First-principles data

BEEF-vdW gives BaClCs2I3 in Immm a theoretical band gap of 3.63 eV.

MACE-MPA-0 (machine-learned potential) gives Cu6S3Se2Te in R3m a ΔH_f of -0.15 eV/atom.